A 2D sheet of ordered GeSe0.5Te0.5 was studied in HSE06, where its calculated band gap Eg equals 1.1 eV. Within N12, CrB-type YGe [Cmcm] is found to have a formation enthalpy of -1.0 eV per atom. Mn4Fe2AlGa [Pmmm] (SL with (m, n) = (2, 2)) was studied in vdW-DF, where its calculated band gap Eg equals 0.0 eV. Within r2SCAN, LaYMnRh2 [Pmmm] (SL with (m, n) = (1, 1)) is found to have a formation enthalpy of -0.7 eV per atom. Na2SrSeS [P3m1] (3 + 3 superlattice) was studied in HSE06, where its electron effective mass equals 0.26 m₀. Within PBEsol, Ni3Pd3Cd2 [P-6m2] (SL with (m, n) = (1, 1)) is found to have a mean density of states in a window of roughly ±0.4 eV centred on EF of 1.111 states/eV per atom, a spin polarization near the Fermi level of -41.00 % and a maximum atom-resolved spin moment of 0.526 μB. Within PBEsol, La2Ce2Au3Ga [Pmm2] (SL with (m, n) = (1, 1)) is found to have a formation enthalpy of -0.6 eV per atom. A 2D sheet of Mn2Ga2Se5 (parallel bilayer, Se-on-Ga stacking) was studied in rVV10, where its mean density of states in a window of roughly ±0.2 eV centred on EF equals 0.284 states/eV per atom, its maximum atom-resolved spin moment equals 4.263 μB and its interlayer binding energy Eb of the two sheets equals 0.346 J m⁻². ZrSe2 [R3m] was studied in r2SCAN+rVV10, where its elastic constant C44 equals 7.12 GPa and its VRH Poisson's ratio equals 0.275. Within PBEsol+DMFT, TiNbPt2Si2 [P2_1/c] (SL with (m, n) = (2, 2)) is found to have a maximum dynamically screened moment of a d shell in the paramagnetic state of 0.193 μB, a highest instantaneous on-site magnetic moment of the d electrons of 1.746 μB and a quasiparticle mass renormalisation of 1.158. ordered Hf0.5Zr0.5O2 [Pm] (SL with (m, n) = (1, 1)) was studied in HSE06, where its electron effective mass equals 1.11 m₀. Within PET-OMAD-S (machine-learned potential), ZrSe [Cmcm] is found to have a formation enthalpy of -1.4 eV per atom.